Simulation summary

With RPBE//rev-vdW-DF2, we obtain for the dissociation of Mo(NH<sub>3</sub>)I<sub>3</sub>* into MoI<sub>3</sub>* and NH<sub>3</sub>* on Mo/N-terminated β-Mo<sub>2</sub>N(001) (remark: this method puts whole depositions too far uphill; close to its periodic image, so may depend on the cell's size; the program warned about an electronic state) an energy of reaction with all species adsorbed separately of -0.20 eV. Calculations on an interstitial H atom complexed with an Ag substitutional (H<sub>i</sub>–Ag<sub>Si</sub>) in Si (charge 0, spin 1, about C3v symmetry, nucleus: Si with 1 H at 1.49 Å and 3 Si at 2.33 Å, 4.29 Å from the atom with the most spin) with HSE06 hybrid DFT (remark: not fully relaxed) yield a spin density integrated over the atom's Voronoi cell of 0.004 electrons, a local s-channel spin population (PAW-sphere projection) of -0.001 electrons, an atomic p spin population ρ<sub>p</sub> (PAW sphere) of 0.001 electrons and a N<sub>d</sub>↑ − N<sub>d</sub>↓ in the atom's PAW sphere of 0.001 electrons. Calculations on substitutional Ti on the Hf site complexed with substitutional F on the O site (TiHf–FO) in ferroelectric orthorhombic HfO<sub>2</sub> (charge +2, spin 1/2, on the O site with 3 Hf at a mean 2.10 Å, about C1 symmetry, nucleus: Hf with 7 O at 2.11 to 2.22 Å, 2.16 Å from the atom with the most spin) with HSE06 hybrid DFT (remark: hardly checked against measurements for such a metal; the electron may be partly the host's own; the isotropic part lacks core polarization) yield a ¹⁷⁷Hf HFC principal value A<sub>ii</sub> (lowest in magnitude) of -14.6 MHz, an intermediate-magnitude principal value of the ¹⁷⁷Hf hyperfine tensor of -14.7 MHz and a ¹⁷⁷Hf A-tensor eigenvalue of largest magnitude of -16.3 MHz. With rev-vdW-DF2, we obtain for the reaction Mo((CH3)3CN)2(N(CH3)2)2* → Mo(CH3C(CH2)(CH3)N)((CH3)3CN)(N(CH3)2)2* + H* on Mo(110) precovered with 14.3 Al per nm² (1.75 nm² cell) (remark: this method missed its lab check on clean surfaces' barriers) a transition-state energy relative to the adsorbed reactant of 1.20 eV, a transition-state energy relative to the gas-phase reactant of -0.87 eV and a TS energy shift, covered minus clean surface, gas-referenced of 3.05 eV.